With r²SCAN+rVV10, we obtain for a-Si$_{20.9}$La$_{14.1}$Al$_{5.2}$O$_{37.7}$N$_{22.1}$ (remark: a learned potential made the glass) a mean Born effective charge of aluminum of 2.79 e, a mean Born effective charge of lanthanum of 3.99 e, a mean Born effective charge of nitrogen of -2.50 e, a mean Born effective charge of oxygen of -2.14 e and a mean Born effective charge of silicon of 3.12 e. With r²SCAN+rVV10, we obtain for a-Si$_{27.9}$La$_{8.5}$Al$_{4}$O$_{29.8}$N$_{29.8}$ (remark: a learned potential made the glass) a mean Born effective charge of aluminum of 2.75 e, a mean Born effective charge of lanthanum of 4.01 e, a mean Born effective charge of nitrogen of -2.42 e, a mean Born effective charge of oxygen of -2.09 e and a mean Born effective charge of silicon of 3.19 e. With r²SCAN+rVV10, we obtain for amorphous Si69Mg23B8 oxynitride with 5% N (remark: a learned potential made the glass) a mean Born effective charge of boron of 2.19 e, a mean Born effective charge of magnesium of 2.01 e, a mean Born effective charge of nitrogen of -1.94 e, a mean Born effective charge of oxygen of -1.66 e and a mean Born effective charge of silicon of 3.18 e. Calculations on a-Hf$_{15.8}$Ba$_{13.4}$La$_{10.3}$O$_{60.5}$ with r²SCAN+rVV10 (remark: a learned potential made the glass) yield a mean Born effective charge of barium of 2.74 e, a mean Born effective charge of hafnium of 4.48 e, a mean Born effective charge of lanthanum of 4.05 e and a mean Born effective charge of oxygen of -2.47 e.